Calculated properties

| Crystal | Space group | System | Theory | Remark | Classical thermal barrier for electron capture from the 1D configuration-coordinate model, starting charge state -1 [eV] | Activation barrier for capture of an electron at charge -1, Marcus model [eV] |
|---|---|---|---|---|---|---|
| monoclinic hafnium dioxide | P21/c | V(O)-Zr(Hf), on the O site with 4 Hf neighbours at a mean 2.20 Å, net spin 1 μB at charge -1 and 0 μB at charge -2 | DD-r2SCAN | the spin is unsure; such barriers missed their lab check, and real ones can be far lower | 0.02 | 0.02 |